First-principles data

Calculations on ordered FeNiTlTe₀.₅S₁.₅ (space group C2, No. 5) with LDA (remark: not the ground state; doubtful: it includes the strain energy of another functional's geometry) yield a ΔH_mix relative to FeNiTlS₂ (I-4m2) and FeNiTlTe₂ (I-4m2) of 2.756 meV per atom.